Calculated properties

AgSCO3F3 (R-3) was studied in PBEsol+D3(BJ), where its computed lowest direct bandgap equals 3.414 eV.